Computed values

* In4NPAs2 (space group R3m, #160), +1% uniaxial strain along [1-100]: r²SCAN average lateral strain -0.315 %
* Pb5CdS5Se (space group P3m1, #156), +1% uniaxial strain along [0001]: HSE average lateral strain -0.328 %
* Sr2IrH5 (space group I4mm, #107), +1.2% uniaxial strain along [001]: HSE average lateral strain -0.239 %
* Ta2CoAl3 (space group R-3m, #166), -0.5% uniaxial strain along [11-20]: r²SCAN average lateral strain 0.113 %
* delafossite CuInO2 (space group R-3m), -0.5% uniaxial strain along [0001]: r²SCAN average lateral strain 0.176 %
* Sr2Fe2OS2Cl2 (space group I4/mmm, #139), -1% uniaxial strain along [001]: r²SCAN average lateral strain 0.169 %
* AlBP2 (space group R3m, #160), -1% uniaxial strain along [0001]: r²SCAN average lateral strain 0.226 %
* Cu2ZnGeTe4 (space group I-42m, #121), -3% uniaxial strain along [110]: r²SCAN average lateral strain 0.870 %
* Ga5AlP2As4 (space group R3, #146), +2.4% uniaxial strain along [1-100]: HSE average lateral strain -0.523 %
* Ti6O (space group P-31m, #162), -2% uniaxial strain along [11-20]: r²SCAN average lateral strain 0.640 %
* Hf2Mn3Fe (space group R-3m, #166), -1% uniaxial strain along [0001]: GGA-PBEsol average lateral strain 0.347 %
* Cs3PS3 (space group R3m, #160), -1.5% uniaxial strain along [1-100]: r²SCAN average lateral strain 0.360 %
* MnIn (space group P6/mmm, #191), +1% uniaxial strain along [11-20]: r²SCAN average lateral strain -0.203 %
* ZrGeSb (space group P4/nmm, #129), +2% uniaxial strain along [001]: r²SCAN average lateral strain -0.420 %
* InGa4P5 (space group R3m), -1% uniaxial strain along [0001]: r²SCAN average lateral strain 0.198 %
* PdNiGe (space group P4/nmm, #129), +1.5% uniaxial strain along [110]: r²SCAN average lateral strain -0.407 %